First-principles data

ordered W0.5Mo0.5Se2 (No. 187), under biaxial strain of -1.2% in the (0001) plane
functional: rev-vdW-DF2
strain energy per atom: 4.299 meV/atom
mean in-plane normal stress in the tension-positive convention: -2.740 GPa

PbSiGe2 (P-4m2), -2% uniaxial strain along [110]
functional: SevenNet-0 (machine-learned potential)
remark: doubtful: it relaxed to a cell whose proportions differ from the given one's by over 8%
strain energy per atom: 0.737 meV/atom
axial stress under uniaxial loading (tensile positive): -0.428 GPa

ordered In0.5Ga0.5Sb (No. 156), -1% uniaxial strain parallel to [11-20]
functional: PET-OMat-S (machine-learned potential)
strain energy per atom: 0.639 meV/atom
axial stress under uniaxial loading (tensile positive): -0.587 GPa

Co3Pd (No. 12), under biaxial strain of -1.5% in the (001) plane
functional: MACE-MPA-0 (machine-learned potential)
strain energy per atom: 6.497 meV/atom
mean in-plane normal stress in the tension-positive convention: -5.907 GPa

BaCuRuAs2 (I-4m2), +3% uniaxial strain along [001], other dimensions held
functional: SevenNet-0 (machine-learned potential)
strain energy per atom: 3.401 meV/atom
axial stress under uniaxial loading (tensile positive): 1.662 GPa

ordered Ge0.4Si0.6 (No. 12), (001) in-plane biaxial strain of +2%, no out-of-plane cell relaxation
functional: Tersoff (force field)
strain energy per atom: 10.67 meV/atom
mean in-plane normal stress in the tension-positive convention: 3.889 GPa

Ti3Co3GeSi2 (No. 174), -1.2% uniaxial strain parallel to [1-100]
functional: PET-OMat-S (machine-learned potential)
strain energy per atom: 1.272 meV/atom
axial stress under uniaxial loading (tensile positive): -2.552 GPa

Ba2ZrSnO6 (No. 123), -0.5% uniaxial strain parallel to [100]
functional: SevenNet-l3i5+D3(BJ) (machine-learned potential)
strain energy per atom: 0.297 meV/atom
axial stress under uniaxial loading (tensile positive): -1.302 GPa

MgZn5O6 (No. 8), uniaxial ε_[100] = -3%, ε_⊥ = 0
functional: MACE-MPA-0 (machine-learned potential)
strain energy per atom: 6.491 meV/atom
axial stress under uniaxial loading (tensile positive): -5.672 GPa

IrSb3 (No. 204), +0.8% uniaxial strain parallel to [111]
functional: DFT (r2SCAN)
strain energy per atom: 0.797 meV/atom
axial stress under uniaxial loading (tensile positive): 1.249 GPa

RuOS (No. 31), under biaxial strain of +0.8% in the (001) plane
functional: SevenNet-l3i5 (machine-learned potential)
strain energy per atom: 0.815 meV/atom
mean in-plane normal stress in the tension-positive convention: 1.238 GPa

ordered ZnS0.8Se0.2 (No. 160), +2% uniaxial strain parallel to [0001]
functional: DFT-PBEsol
strain energy per atom: 2.772 meV/atom
axial stress under uniaxial loading (tensile positive): 2.377 GPa